Computed values

At the r2SCAN+rVV10 level, scandium and vanadium co-doped tetragonal-phase HfO2 (P42/nmc), at 6.25% and 6.25% of cation sites, respectively (no applied stress, one SQS realization with cell contents Hf28Sc2V2O64) (remark: not checked against measurements; the tetragonal cell is distorted, and is tetragonal only on average; the cell is held, and may deform if free) shows a mean optical permittivity of 4.88.

At the r2SCAN+rVV10 level, (Ba, Ta) co-doped monoclinic ZrO2 (P21/c) with 6.25% Ba and 12.5% Ta on the cation sites (no applied stress, one SQS realization with cell contents Zr26Ta4Ba2O64) (remark: not checked against measurements) shows a mean optical permittivity of 4.95.

At the r2SCAN+rVV10 level, (Zn, W) co-doped monoclinic Hf0.5Zr0.5O2 (P21/c) with 3.12% Zn and 3.12% W on the cation sites (no applied stress, one SQS realization with cell contents Hf15Zr15ZnWO64) (remark: not checked against measurements) shows a mean optical permittivity of 4.81.

According to r2SCAN+rVV10, the polar Pca2₁ phase of ZrO2 with 12.5 cat.% Tb and compensating vacancies on 3.12% of O sites (no applied stress, one SQS realization with cell contents Zr28Tb4O62) (remark: not checked against measurements; a more distorted form of the stress-free polar phase is lower) has a mean optical permittivity of 4.88.

According to DFT (LDA), germanium and cerium co-doped tetragonal-phase Hf0.5Zr0.5O2 (P42/nmc), at 3.12% and 3.12% of cation sites, respectively (no applied stress, one SQS realization with cell contents Hf15Zr15GeCeO64) (remark: not checked against measurements) has a mean optical permittivity of 5.47.

At the DFT-HSE06 level, tetragonal (P42/nmc) ZrO2 with Sr on 6.25% of the cation sites and Ta on 12.5% of the cation sites (stress-free, one quasi-random Zr26Ta4Sr2O64 cell) (remark: not checked against measurements; the tetragonal cell is distorted, and is tetragonal only on average) shows a mean optical permittivity of 4.59.

According to DFT-PBEsol, Ca-doped, O-deficient tetragonal ZrO2 (P42/nmc) with Ca on 6.25% of cation sites and compensating vacancies on 3.12% of O sites (in-plane cell vectors of the polar phase's (001) plane scaled by +2% biaxial strain, own orientation of lowest energy, one special quasi-random Zr30Ca2O62 cell) (remark: not checked against measurements; the tetragonal cell is distorted, and is tetragonal only on average) has a mean optical permittivity of 5.37.

According to DFT-r2SCAN, the polar Pca2₁ phase of ZrO2 with 6.25 cat.% Ho and compensating vacancies on 1.56% of O sites (no applied stress, one SQS realization with cell contents Zr30Ho2O63) (remark: not checked against measurements) has a mean optical permittivity of 4.96.

At the DFT-PBEsol level, tetragonal (P42/nmc) Hf0.5Zr0.5O2 co-doped with La on 6.25% and Gd on 6.25% of the cation sites, with compensating vacancies on 3.12% of the O sites (no applied stress, one SQS realization with cell contents Hf14Zr14La2Gd2O62) (remark: not checked against measurements; the tetragonal cell is distorted, and is tetragonal only on average) shows a mean optical permittivity of 5.27.

At the DFT (LDA) level, (Mg, Nb) co-doped monoclinic HfO2 (P21/c) with 6.25% Mg and 12.5% Nb on the cation sites (no applied stress, one SQS realization with cell contents Hf26Nb4Mg2O64) (remark: not checked against measurements) shows a mean optical permittivity of 5.15.

According to DFT-r2SCAN, Eu-doped, O-deficient tetragonal Hf0.5Zr0.5O2 (P42/nmc) with Eu on 12.5% of cation sites and compensating vacancies on 3.12% of O sites (no applied stress, one SQS realization with cell contents Hf14Zr14Eu4O62) (remark: not checked against measurements; the tetragonal cell is distorted, and is tetragonal only on average; nearer to cubic than to tetragonal) has a mean optical permittivity of 4.81.

At the r2SCAN+rVV10 level, non-centrosymmetric orthorhombic Pca21 HfO2 co-substituted with N on 1.56% of the anion positions and H on 1.56% of the anion positions (fully relaxed Hf32O62NH supercell) (remark: not checked against measurements) shows a mean optical permittivity of 4.79.